r²SCAN predicts that orthorhombic SrCuO2 [Cmcm, No. 63] has a Young's modulus of 125 GPa.